| Compound | Space group | Case | Functional | Result |
|---|---|---|---|---|
| orthorhombic Ni3Cu2Zn3 | Immm, No. 71 | -3% biaxial strain parallel to (001) | r²SCAN | cell parameter a 2.690 angstrom; b-axis lattice constant 3.956 angstrom; cell length c 16.76 angstrom; ρ 9.297 g/cm3; avg. NN distance rNN 2.393 angstrom; minimum first-shell distance around Ni 2.392 angstrom |
| Ru2AgCu4 | R3m | - | r²SCAN | cell parameter a 2.642 angstrom; cell length c 45.47 angstrom; ρ 10.22 g/cm3; avg. NN distance rNN 2.566 angstrom; minimum first-shell distance around Ru 2.616 angstrom; maximum distance from Ru to its first-shell neighbors 2.899 angstrom |
| trigonal NbWS3Se | P3m1, No. 156 | - | r2SCAN+D3(BJ) | cell parameter a 3.282 angstrom; cell length c 24.82 angstrom; ρ 6.479 g/cm3; avg. NN distance rNN 2.458 angstrom |
| orthorhombic ZrCrSb | Pnma, No. 62 | -0.8% strain applied along the [010] axis | r²SCAN | cell parameter a 6.985 angstrom; b-axis lattice constant 4.112 angstrom; cell length c 8.317 angstrom; ρ 7.367 g/cm3; avg. NN distance rNN 2.767 angstrom; minimum first-shell distance around Cr 2.691 angstrom |
| monoclinic Mg2Ni2Si3 | C2/m, No. 12 | +2% strain applied along the [100] axis | r²SCAN | cell parameter a 9.365 angstrom; b-axis lattice constant 3.763 angstrom; cell length c 6.295 angstrom; ρ 4.222 g/cm3; avg. NN distance rNN 2.387 angstrom; minimum first-shell distance around Mg 2.598 angstrom |
| tetragonal PbGe4SiN8 | I-4, No. 82 | -1.6% strain applied along the [001] axis | HSE | cell parameter a 6.921 angstrom; cell length c 6.850 angstrom; ρ 6.457 g/cm3; avg. NN distance rNN 1.813 angstrom; minimum first-shell distance around Ge 1.798 angstrom; maximum distance from Ge to its first-shell neighbors 1.911 angstrom |
| rhombohedral Pt3CuGe6 | R-3m, No. 166 | +3% strain applied along the [0001] axis | r²SCAN | cell parameter a 4.039 angstrom; cell length c 37.62 angstrom; ρ 10.17 g/cm3; avg. NN distance rNN 2.565 angstrom; minimum first-shell distance around Pt 2.515 angstrom; maximum distance from Pt to its first-shell neighbors 2.738 angstrom |
| monoclinic HfZrMo4O16 | C2/m, No. 12 | +2% strain applied along the [100] axis | GGA-PBEsol | cell parameter a 14.99 angstrom; b-axis lattice constant 5.946 angstrom; cell length c 9.830 angstrom; ρ 4.121 g/cm3; avg. NN distance rNN 1.790 angstrom; minimum first-shell distance around Zr 2.068 angstrom |
| orthorhombic LuZrNO2 | I212121, No. 24 | pressure: 8 GPa | HSE | cell parameter a 5.532 angstrom; b-axis lattice constant 5.682 angstrom; cell length c 7.985 angstrom; ρ 8.262 g/cm3; avg. NN distance rNN 2.110 angstrom; mean Lu-site bond distance (CN = 5) 2.258 angstrom |
| orthorhombic C2H6Br5SeTa | Cmc21, No. 36 | pressure: 1 GPa | r2SCAN+D3(BJ) | cell parameter a 8.285 angstrom; b-axis lattice constant 11.95 angstrom; cell length c 11.15 angstrom; ρ 4.150 g/cm3; avg. NN distance rNN 1.695 angstrom; minimum first-shell distance around C 1.084 angstrom |
| tetragonal La2Mn3ZnSi4 | P-4m2, No. 115 | nonmagnetic calculation | GGA-PBEsol | cell parameter a 4.017 angstrom; ρ 6.227 g/cm3; avg. NN distance rNN 2.512 angstrom |
| Ga4TeSe3 | P63mc | +1% uniaxial strain along [1-100] | rev-vdW-DF2 | cell parameter a 3.903 angstrom; cell length c 32.32 angstrom; ρ 5.042 g/cm3; avg. NN distance rNN 2.495 angstrom; minimum first-shell distance around Te 2.631 angstrom; maximum distance from Te to its first-shell neighbors 2.635 angstrom |